Calculated properties

* amorphous In-Ga oxide (In:Ga = 1:2), metal atom (of those within 4 Å) whose 1s level changes most at interstitial H (charge +1): LAK ΔSCF on r2SCAN geometries (remark: not checked against measurements; a learned potential made the glass; some sites aren't minima in HSE06; some sites include a lasting rearrangement of the glass) site-to-site variation (1σ) in the In 3d core-level shift across the 11 sites where the atom in question is In 0.28 eV
* InGaZnO4 (amorphous), metal with a share of the trapped electrons at an O vacancy holding one H (charge -1; with two electrons trapped on metals): LAK ΔSCF on r2SCAN geometries (remark: not checked against measurements; a learned potential made the glass; most sites may ionize in a larger cell; some sites aren't minima in HSE06; some sites include a lasting rearrangement of the glass; most sites are probably less stable than at charge +1) site-to-site variation (1σ) in the In 3d core-level shift across the 50 sites where the atom in question is In 0.33 eV
* amorphous In-Ga-Zn oxide (In:Ga:Zn = 2:1:2), metal atom (of those within 4 Å) whose 1s level changes most at interstitial H (charge +1): HSE06 ΔSCF on r2SCAN geometries (remark: not checked against measurements; a learned potential made the glass; some sites include a lasting rearrangement of the glass) site-to-site variation (1σ) in the In 3d core-level shift across the 12 sites where the atom in question is In 0.26 eV
* amorphous In-Ga-Zn oxide (In:Ga:Zn = 10:1:1), nearest metal to an H on metal at interstitial H (charge -1): HSE06 ΔSCF on r2SCAN geometries (remark: not checked against measurements; a learned potential made the glass; some sites aren't minima in HSE06; some sites include a lasting rearrangement of the glass; most sites probably have a lower form) site-to-site variation (1σ) in the In 3d core-level shift across the 24 sites where the atom in question is In 0.25 eV
* a-InGaZnO (In:Ga:Zn = 4:1:1), nearest metal to an H on metal at an O vacancy holding two H (charge +2): HSE06 ΔSCF on r2SCAN geometries (remark: not checked against measurements; a learned potential made the glass; some sites aren't minima in HSE06; some sites include a lasting rearrangement of the glass) site-to-site variation (1σ) in the In 3d core-level shift across the 6 sites where the atom in question is In 0.19 eV